First-principles data

crystal  functional  remark  shortest bond from adsorbate Rh to surface Rh [Å]  shortest bond from adsorbate P to surface Rh [Å]  shortest bond from adsorbate H to surface Rh [Å]  longest F-P bond length within the adsorbate [Å]  Rh-F bond length within the adsorbate [Å]  Rh-H bond length within the adsorbate [Å]
RhH(PF3) adsorbed on Rh(111)  rev-vdW-DF2  a ligand is bound by another atom than usual  2.52  2.12  1.78  1.65  2.34  1.66